PET-OMat-S (machine-learned potential) predicts that Al5Mn2Lu (space group I4/mmm) has an E_f of -0.32 eV atom⁻¹.

r²SCAN predicts that Hf2GeAs3 (space group P-4m2) has an E_f of -0.79 eV atom⁻¹.

vdW-DF3-opt1 gives Ga3Al5Rh8 (space group P1) (ordered P1 structure with 50% unlike-atom pairs) (remark: doubtful: it includes the strain energy of another functional's geometry) an E_f of -0.79 eV atom⁻¹.

Experimentally, Ag0.5Au0.5 (alloy, Fm-3m) has a formation enthalpy of -0.95 kcal/mol (solid solution). r²SCAN predicts that AgAu (space group P2_1/m) has an E_f of -0.07 eV atom⁻¹.